Simulation summary

| Compound | Case | Method | Shortest C–Ru bond length between adsorbate and surface [Å] | Longest Ru–C bond in the adsorbed species [Å] | Maximum C-C bond length within the adsorbate [Å] | Ru–H bond length in the adsorbate [Å] | C–H bond length in the adsorbate [Å] |
|---|---|---|---|---|---|---|---|
| Ru(EtCp)(dmpd) adsorbed on Ru(0001) precovered with 7.5 O per nm² | 1.59 nm² cell, dmpd: 2,4-dimethylpentadienyl | rev-vdW-DF2 | 2.31 | 2.35 | 1.53 | 1.99 | 1.14 |